| crystal | theory | remark | 0 K thermochemical limit for the reaction [eV] |
|---|---|---|---|
| gas-phase FeI⁺ production via e⁻ + FeI(CO) → FeI⁺ + CO + 2e⁻ | PBE0-D3(BJ)//ωB97X-D3(BJ) | not checked against measurements | 9.43 |
| gas-phase dissociative ionization e⁻ + AlH(NMe2) → AlH + NMe2⁺ + 2 e⁻ | CCSD(T)//ωB97X-D3(BJ) | not checked against measurements; a ground state's spin is unsure; the ion is taken intact, though it has a lower isomer | 11.45 |
| electron-impact ion-pair formation from gas-phase PCl2 giving PCl⁺ and Cl⁻ | ωB97M-V//ωB97X-D3(BJ) | not checked against measurements | 8.85 |
| gas-phase ion-pair formation e⁻ + P(NMe2)2 → P(NMe2)⁺ + NMe2⁻ + e⁻ | ωB97M-V//ωB97X-D3(BJ) | not checked against measurements | 9.13 |
| the gas-phase dissociative ionization e⁻ + GeOI → GeI + O⁺ + 2 e⁻ | CCSD(T)//ωB97X-D3(BJ) | not checked against measurements | 17.71 |
| reaction SiCl2(SH)(g) + e⁻ → SiCl2(g) + SH⁺(g) + 2e⁻ | CCSD(T)//ωB97X-D3(BJ) | not checked against measurements | 12.30 |
| gas-phase dissociative ionization e⁻ + Rh(allyl)(CO)3 → Rh(allyl)(CO)2 + CO⁺ + 2 e⁻ | ωB97M-V//ωB97X-D3(BJ) | not checked against measurements | 14.52 |
| gas-phase dissociative electron attachment e⁻ + SnH3(SiMe3) → SnH3 + SiMe3⁻ | CCSD(T)//ωB97X-D3(BJ) | not checked against measurements | 2.06 |